DFT results

DFT (r2SCAN) run on low-density a-InGaZnO4 (ρ = 5.24 g/cm³), Ga atom (neighbours O at 1.84, 1.84 and 1.88 Å; nearest metal Zn at 3.04 Å; 1.84 Å from the defect) with the most spin in its sphere at an O vacancy holding one H (charge 0; as H on metal; the missing O was bonded to 1 Ga and 2 Zn; nearest metals Ga at 1.8 Å, Zn at 1.9 Å, Zn at 2.1 Å, Zn at 2.8 Å and Zn at 3.8 Å) (remark: a learned potential made the glass; it may ionize in a larger cell; this form is never the stable one in HSE06) finished: s contribution to the local spin moment in the PAW sphere = 0.068 electrons, p-orbital spin population in the atom's PAW sphere = 0.068 electrons, atomic d spin population ρd within the PAW radius = 0.006 electrons